Computed values

r2SCAN+rVV10 run on La₃PS₆ (space group Cmc2₁) finished: mean Bader charge (La) = 1.94 e, mean Bader charge (P) = 0.87 e, mean Bader charge (S) = -1.11 e
hybrid DFT (HSE06) run on BiInS₂ (space group R3̄m) finished: theoretical band gap with spin-orbit coupling = 0.27 eV